{"formula": "RhSi", "sg": "Pnma", "case": "Br migration by the interstitial mechanism, at rest Br takes a site of Si and pushes that atom out", "xc": "RPBE on rescaled r2SCAN geometries", "remark": "not checked against measurements; the lowest interstitial has a host atom off its site, which may take a high barrier to reach; the small cell strains the interstitial, raising its energy; the small cell strains the saddle, raising its energy; a lower path may have been missed", "migration energy Em along [010] excluding zero-point energy [eV]": 1.80, "migration energy Em along [010] including r2SCAN ZPE [eV]": 1.79}